Computed values

CdHgSeTe in P3m1 by DFT-r2SCAN => lowest optical phonon at the zone centre (negative if imaginary) 21.43 cm⁻¹